Simulation summary

crystal & system & functional & remark & result \\
\hline
bare Ir(111) surface & C atom (bonded to 3 H and C) of intact adsorbed Pt(MeCp)Me3, adsorbed at a surface density of 0.98 × 10¹⁴ per cm² & RPBE ΔSCF on r2SCAN+rVV10 geometries & its lab check passed, but had no case like this & C 1s BE (vs. EF, one-point calibration to experiment) 284.66 eV \\
amorphous SiO2 with 2.1 OSiMe3 and 2.1 OH per nm² & surface C atom (bonded to 3 H, and to C of the adsorbate; 0.4 Å above the adsorbate-free surface's top heavy atom) beside reacted HCOOH (turned into C2H5O2 (with CH3 from the slab, on Si)), coverage 0.69 per nm² & r2SCAN ΔSCF on r2SCAN+rVV10 geometries & its lab check passed, but had no case like this; one small patch, and a learned potential made the glass; the surface is metastable, as it has a lower form; other products may be lower & binding energy Eb of the carbon 1s level with respect to the vacuum level of the surface without adsorbates (calibrated to one measured line) 289.68 eV \\
am-Al₂O₃ with a surface OH concentration of 7.2 per nm² & C atom (in a molecule with no bond to the surface; bonded to 3 H and Si; C-Si 1.84 Å) of intact adsorbed SiMe3Cl, adsorbed at a surface density of 0.90 × 10¹⁴ per cm² & HSE06 ΔSCF on r2SCAN+rVV10 geometries & its lab check passed, but had no case like this; one small patch, and a learned potential made the glass; the surface is metastable, as it has a lower form; at best metastable, as a reacted form is lower & binding energy Eb of the carbon 1s level with respect to the vacuum level of the surface without adsorbates (calibrated to one measured line) 288.58 eV \\
bare Ru(0001) surface & C atom (bonded to 3 F, and to Ru of the surface) of intact adsorbed CF3, adsorbed at a surface density of 0.99 × 10¹⁴ per cm² & RPBE ΔSCF on r2SCAN+rVV10 geometries & its lab check passed, but had no case like this & C 1s BE (vs. EF, one-point calibration to experiment) 289.33 eV \\
bare Mo(110) surface & C atom (in C2H5; bonded to 2 H and C, and to 3 Mo of the surface) of the adsorbed product of the step ZnEt2 → ZnEt* + Et*, adsorbed at a surface density of 0.89 × 10¹⁴ per cm² & r2SCAN ΔSCF on r2SCAN+rVV10 geometries & its lab check passed, but had no case like this; the product may have lower forms & C 1s BE (vs. EF, one-point calibration to experiment) 284.57 eV \\
dimerized Si(100) (2×1) with a monolayer of H, one on each dimer atom & C atom (in C4H9O; bonded to 2 H, O and C) of reacted butanal (turned into C4H9O (with H from the slab, on Si)), adsorbed at a surface density of 0.85 × 10¹⁴ per cm² & r2SCAN ΔSCF on r2SCAN+rVV10 geometries & other products may be lower & binding energy Eb of the carbon 1s level with respect to the vacuum level of the surface without adsorbates (calibrated to one measured line) 290.71 eV \\
amorphous InGaZnO4 with 6.9 OH per nm² & C atom (in CH3Ga; bonded to 3 H and Ga) of the adsorbed product of the step O-H* + O-GaMe2* → (O)2GaMe* + CH4 (earlier: GaMe3 binds at O-H and loses Me as CH4), coverage 0.86 per nm² & r2SCAN ΔSCF on r2SCAN+rVV10 geometries & its lab check passed, but had no case like this; one small patch, and a learned potential made the glass; the surface is metastable, as it has a lower form; the product may have lower forms & binding energy Eb of the carbon 1s level with respect to the vacuum level of the surface without adsorbates (calibrated to one measured line) 289.13 eV \\
bare W(110) surface & C atom (in C5MoO5; bonded to O and Mo, and to 3 W of the surface; C-O 1.39 Å, C-Mo 2.22 Å, C-surface W 2.12 to 2.23 Å) of the adsorbed product of the step Mo(CO)6 → Mo(CO)5* + CO*, adsorbed at a surface density of 0.88 × 10¹⁴ per cm² & r2SCAN ΔSCF on r2SCAN+rVV10 geometries & its lab check passed, but had no case like this; the product may have lower forms & C 1s BE (vs. EF, one-point calibration to experiment) 284.17 eV \\
bare TiN(100) surface & C atom (bonded to O and Co, and to Ti of the surface) of intact adsorbed CoCp(CO)2, adsorbed at a surface density of 0.86 × 10¹⁴ per cm² & r2SCAN ΔSCF on r2SCAN+rVV10 geometries & its lab check passed, but had no case like this; partly dissociated, with a bond stretched by over 18% & C 1s BE (vs. EF, one-point calibration to experiment) 285.94 eV \\
HfO₂(1̄11) (monoclinic, hydroxylated, 2.3 terminal OH nm⁻² + 2.3 bridging OH nm⁻²) & C atom (in C13H17HfO; bonded to H, 2 C and Hf; one of 8 alike) of the adsorbed product of the step O-H* + Hf(MeCp)2Me(OMe) → O-Hf(MeCp)2(OMe)* + CH4, adsorbed at a surface density of 0.76 × 10¹⁴ per cm² & HSE06 ΔSCF on r2SCAN+rVV10 geometries & its lab check passed, but had no case like this; the product may have lower forms & binding energy Eb of the carbon 1s level with respect to the vacuum level of the surface without adsorbates (calibrated to one measured line) 289.81 eV \\
bare Rh(111) & C atom (in CO; bonded to O, and to 3 Rh of the surface) of the adsorbed product of the step W(CO)5* → W(CO)4* + CO* (earlier: W(CO)6 dissociates at its bond to CO), coverage 1.01 per nm² & PBEsol ΔSCF on r2SCAN+rVV10 geometries & its lab check passed, but had no case like this; the product may have lower forms & C 1s BE (vs. EF, one-point calibration to experiment) 285.39 eV \\